r2SCAN+rVV10 predicts that one N2 molecule in glassy SiO_x at x = 1.5 (Si44O66 structural model) (at one cell's lowest site, centred 3 Å from the nearest atom of the undisturbed glass, closest contact N to O 2.96 Å, at rest) (remark: the glass is a bond-switching model; a lower site may be missing) has a total Bader charge of the molecule of -0.01 e, an internuclear distance of the molecule's bond of 1.112 angstrom, a maximum displacement magnitude among the glass matrix atoms of 0.07 angstrom and an E_strain (glass) of 0.01 eV.